With transition-state theory with Eckart tunneling on ωB97M-V//ωB97X-D3(BJ), we obtain for the gas-phase ligand transfer Ti(N(CH3)2)4 + BCl3 -> Ti(N(CH3)2)3Cl + BCl2N(CH3)2 (remark: not checked against measurements; in ωB97M-V at 300 °C it's limited by collisions, so only an upper bound; overstated, as the saddle lies below the reactants) a high-pressure-limit log₁₀(reaction efficiency per collision) at 100 °C of 0.0, a high-pressure-limit log₁₀(reaction efficiency per collision) at 200 °C of 0.0, a high-pressure-limit log₁₀(reaction efficiency per collision) at 300 °C of 0.0 and a high-pressure-limit log₁₀(reaction efficiency per collision) at 400 °C of 0.0. With transition-state theory on PBEsol with r2SCAN+rVV10's prefactor, we obtain for a lone Re adatom at a B-type step edge on the Re(0001) surface (remark: the same calculation in r2SCAN+rVV10 missed its lab check on barriers) a downhill hop rate across the step edge, per path, 25 °C of 5e-13 s⁻¹, a downhill hop rate across the step edge, per path, 100 °C of 4.8e-08 s⁻¹, a downhill hop rate across the step edge, per path, 250 °C of 0.023 s⁻¹ and a downhill hop rate across the step edge, per path, 400 °C of 33 s⁻¹. Calculations on the gas-phase abstraction Ru(CH2CHCHCH2)(PhEt) + NH2 → Ru(cyclo[C(CHCH3)CHCHCHCHCH])(CH2CHCHCH2) + NH3 (PhEt: ethylbenzene) with transition-state theory with Eckart tunneling on ωB97M-V//ωB97X-D3(BJ) (remark: not checked against measurements) yield a high-pressure-limit log₁₀(reaction efficiency per collision) at 100 °C of -6.6, a high-pressure-limit log₁₀(reaction efficiency per collision) at 200 °C of -6.3, a high-pressure-limit log₁₀(reaction efficiency per collision) at 300 °C of -6.0 and a high-pressure-limit log₁₀(reaction efficiency per collision) at 400 °C of -5.7. Calculations on gaseous Mo(CO)4(py) (name: tetracarbonyl(pyridine)molybdenum) with G0W0@ωB97X-D3(BJ)//ωB97X-D3(BJ) (remark: not checked against measurements) yield a negative of the energy of occupied level 19 relative to vacuum, counted from the highest, degenerate levels grouped of 18.1 eV, a negative of the energy of occupied level 20 relative to vacuum, counted from the highest, degenerate levels grouped of 18.4 eV, a negative of the energy of occupied level 21 relative to vacuum, counted from the highest, degenerate levels grouped of 18.8 eV, a negative of the energy of occupied level 22 relative to vacuum, counted from the highest, degenerate levels grouped of 21.6 eV, a negative of the energy of occupied level 23 relative to vacuum, counted from the highest, degenerate levels grouped of 25.3 eV and a negative of the energy of occupied level 24 relative to vacuum, counted from the highest, degenerate levels grouped of 26.3 eV. Calculations on SiH3SiH2 adsorbed on Si-terminated Mo3Si(110) precovered with 8.9 Cl per nm² (1.35 nm² cell) with RPBE//rev-vdW-DF2 (remark: the same calculation in rev-vdW-DF2 missed its lab check on clean surfaces; the layer rearranges into a higher form than its reference, and a lower one may exist; an adsorbate has partly split) yield a coverage-induced change in adsorption energy from the clean surface (positive if weaker) of 2.99 eV. With r2SCAN-D4/SMD//B3LYP-D4 with no outer waters and a literature proton hydration energy, we obtain for the reaction [Sn(CH3N5)(OH)(H2O)2]⁺(aq) ⇌ [Sn(CH2N5)(OH)(H2O)2](aq) + H⁺(aq) (ligand, in any protonation state: 5-aminotetrazolate) (remark: the same calculation in ωB97M-V/SMD missed its lab check; the method's mean absolute error on like measurements is 4.0 log units) a pK_a at 25 °C of 5.9. Calculations on a free-standing (011) film of 8 cation layers cut from polar orthorhombic (Pca21) ZrO2 (polar axis c, with 3 HCl taken up on each face per 38 Å² cell) with LDA on r2SCAN+rVV10 geometries (remark: not checked against measurements; includes the effect of the field from its faces' net charge; it may have no barrier to the lower form; only metastable) yield a surface excess energy per unit area relative to the parent crystal and gaseous HCl at 0 K, averaged over both sides of -0.400 J/m^2 and a total energy referenced to the bulk monoclinic (P21/c) crystal and isolated HCl molecules at T = 0 K of -78.1 meV per cation. With rev-vdW-DF2, we obtain for CH3CH2I* dissociation to CH2CH2I* + H* on CH2CHCH2/Ir(111) with 2.9 CH2CHCH2 species/nm² (1.03 nm² cell) (remark: this method missed its lab check on clean surfaces' barriers; the layer rearranges into a higher form than its reference, and a lower one may exist; any barrier to entering the layer is left out; further bonds break past the saddle) a transition-state level on the energy profile, with the gas-phase reactant as zero of -0.48 eV. With G0W0@ωB97X-D3(BJ)//ωB97X-D3(BJ), we obtain for gaseous WEtCl5 (name: pentachloro(ethyl)tungsten) (remark: not checked against measurements) a negative of the energy of occupied level 7 relative to vacuum, counted from the highest, degenerate levels grouped of 12.8 eV, a negative of the energy of occupied level 8 relative to vacuum, counted from the highest, degenerate levels grouped of 13.6 eV, a negative of the energy of occupied level 9 relative to vacuum, counted from the highest, degenerate levels grouped of 14.0 eV, a negative of the energy of occupied level 10 relative to vacuum, counted from the highest, degenerate levels grouped of 14.2 eV, a negative of the energy of occupied level 11 relative to vacuum, counted from the highest, degenerate levels grouped of 14.5 eV and a negative of the energy of occupied level 12 relative to vacuum, counted from the highest, degenerate levels grouped of 15.2 eV. Calculations on CHOH adsorbed on Mo(110) precovered with 1.7 C6H6 per nm² (1.75 nm² cell) with rev-vdW-DF2 (remark: this method missed its lab check on clean surfaces) yield a ΔE_form with CH4, H2O and H2 gases as the energy reference of 1.09 eV. With HSE06 hybrid DFT, we obtain for interstitial H near the interface of SiO2 on relaxed Si0.25Ge0.75(001) (5.7 Å into the amorphous SiO2 from interface 2, bonded to 1 O at charge +1, bonded to 1 Si at charge -1) (remark: one site in one model; its depth differs with its charge; this method missed its lab check; includes rebonding) an offset ΔQ of the potential energy minima in the configuration coordinate diagram, +1/-1 of 7.4 amu^½ Å. Calculations on the etch step Br2(g) → Br (on a further H) + Br (on a further Si), with the surface's Si-Si and Si-H parted, which frees HBr, with the surface's Si-H formed (the first reaction of Br2 near the Si-Si back bond of (*Si)2SiBr2; once the site has reacted with 1 HBr) on Si(111), with one H on each top Si atom (1.15 nm² cell) with r2SCAN+rVV10 yield a ZPE correction to the activation energy from the adsorbed state of 0.00 eV, a ZPVE correction to the saddle-point energy relative to isolated reactants of 0.01 eV, a zero-point vibrational energy correction to the adsorption energy before reaction of 0.01 eV and a reaction ZPE change, ΔZPE_rxn (product minus separated reactants) of -0.05 eV. Calculations on the reaction CoCp(CO)2* → Co(cyclo[CCHCHCHCH])(CO)2* + H* on Si-terminated CoSi2(111) precovered with 2.7 N(CH3)2 per nm² (1.49 nm² cell) with rev-vdW-DF2 (remark: this method missed its lab check on clean surfaces' barriers) yield an activation energy from the adsorbed reactant of 1.21 eV, a transition-state level on the energy profile, with the gas-phase reactant as zero of 0.00 eV and a transition-state energy relative to that on the clean surface, both referenced to the gas phase of 0.53 eV. Calculations on Mo on Zn's site in ZnTe (space group F-43m) with r2SCAN+rVV10 with HSE06 band edges (remark: spin-orbit coupling matters here, and is left out; less sure for a partly filled d or f shell) yield a (2+/+) defect level above the top of the valence band of 0.40 eV and a (2+/+) defect level below the bottom of the conduction band of 1.93 eV. With ωB97M-V/C-PCM//B3LYP-D4, we obtain for the aqueous cleavage of the Ga-O bond of Ga(OH)2(H2O)-OSn(OH)3 (a cluster model of an oxide of In, Ga, Zn or Sn, such as IGZO or ITO) by water (3 further explicit waters, in pure water, hydrolysis) (remark: this method missed its lab check; includes the metal's uptake of water; the metal may hold too few waters; forms with a further bridge, which can be much lower, were left out) a reactant-complex free energy at 25 °C, referenced to the free reactants of -81.6 kJ/mol, a ΔG‡ (Ga–O cleavage, 25 °C, vs. separated reactants) of -48.5 kJ/mol and a relative Gibbs energy of the post-reaction complex (25 °C, separated reactants as zero) of -56.8 kJ/mol. With PBE0-D3(BJ)//ωB97X-D3(BJ), we obtain for the gas-phase dissociative ionization e⁻ + P(OH)(OiPr)2 → P(OH)(OiPr)⁺ + OiPr + 2 e⁻ (remark: not checked against measurements) a thermodynamic energy threshold E_thr at 0 K of 10.42 eV. Calculations on an O atom (bonded to 4 In; 2.90 Å from the defect) at interstitial H (charge -1; as H on metal; nearest metals In at 1.9 Å, In at 1.9 Å, In at 3.1 Å, In at 3.3 Å and Zn at 3.4 Å) in amorphous In-Zn oxide (In:Zn = 5:1) with HSE06 on r2SCAN geometries (remark: such values missed their lab check; a learned potential made the glass; usually not the lowest form at this charge) yield a nuclear quadrupole coupling constant C_Q of ¹⁷O of 2.28 MHz. Calculations on the reaction CH3CH2I* → C2H5* + I* on Rh(111) precovered with 6.0 Cl per nm² (1.01 nm² cell) with optB88-vdW//rev-vdW-DF2 (remark: not checked against measurements) yield a surface reaction energy ΔE, each adsorbate in its own cell of -0.74 eV. Calculations on the aqueous oxidation of the Si-Si bond of SiH(NH2)2-SiH3 (a cluster model of silicon-rich nitride) by H2O2 (3 further explicit waters, etchant at 1 mol/L, multistep oxidation) with r2SCAN-D4/SMD//B3LYP-D4 (remark: this method missed its lab check; the change with temperature is unreliable; rough, as its top isn't a saddle) yield a log10 of the Eyring rate constant per bond (s⁻¹) at 80 °C and 1 M etchant of 4.4. With LAK on r2SCAN geometries, we obtain for an In atom (bonded to 5 O; 3.47 Å from the defect) at interstitial H (charge +1; as a hydroxyl; nearest metals Zn at 2.3 Å, Ga at 2.5 Å, Ga at 2.6 Å, Zn at 2.7 Å and Ga at 3.1 Å) in amorphous In-Ga-Zn oxide (In:Ga:Zn = 1:3:6) (remark: such values missed their lab check, which had only other elements; a learned potential made the glass) a ¹¹⁵In quadrupolar coupling constant C_Q of 248 MHz. Calculations on a lone Mo adatom on the Mg-alloyed Al(111) surface, with Mg in 25% of top-layer sites with transition-state theory on PBEsol with r2SCAN+rVV10's prefactor (remark: not checked against measurements; the adatom is metastable, as it's lower once it enters or rearranges the surface; functionals disagree on its spin; the added element's arrangement is assumed) yield a k_hop per path along the easiest direction (T = 25 °C) of 46 s⁻¹, a k_hop per path along the easiest direction (T = 100 °C) of 6800 s⁻¹, a k_hop per path along the easiest direction (T = 250 °C) of 2e+06 s⁻¹ and a k_hop per path along the easiest direction (T = 400 °C) of 4.8e+07 s⁻¹. With LAK on r2SCAN geometries, we obtain for cubic BN (F-43m) with C on 1.56% of the B sites (1.3×10²¹ cm⁻³) (periodic array of neutral dopants, at the undoped r2SCAN lattice, site symmetry 3m, no spin-orbit coupling) (remark: not checked against measurements) a ΔE_VBM (doped − undoped, lowest sublevel, minority spin) of -0.410 eV, a host VBM character of the lowest VBM-derived minority-spin level of 14 %, a minority-spin VB edge shift (doped − undoped), second-lowest split level of -0.026 eV, a 2nd-lowest E_v sublevel spectral weight (minority spin) of 66 %, a minority-spin shift upon doping of the 3rd-lowest valence-band-edge sublevel of 0.434 eV and a minority-spin VB-edge spectral weight in the third-lowest split level of 19 %. With r2SCAN+rVV10, we obtain for Y-doped m-Hf0.25Zr0.75O2 (P21/c), 6.25 cat% Y, with 1.56% compensating O vacancies (stress-free, one quasi-random Zr23Hf7Y2O63 cell) a shortest pseudocubic lattice parameter of 5.161 Å, an intermediate axis length of the pseudocubic unit cell of 5.216 Å and a long-axis lattice parameter of the pseudocubic cell of 5.323 Å. Calculations on a C atom (bonded to 3 H and Al; one of 2 alike) of intact adsorbed AlMe2(OiPr) on clean Cu(111) (coverage 0.67 per nm²) with RPBE ΔSCF on r2SCAN+rVV10 geometries (remark: not checked against measurements) yield a ΔBE (C 1s, adsorbate-free surface WF added) vs. C bonded to 3 H and Al in the gas-phase DMAI monomer, AlMe2(OiPr) of -2.04 eV.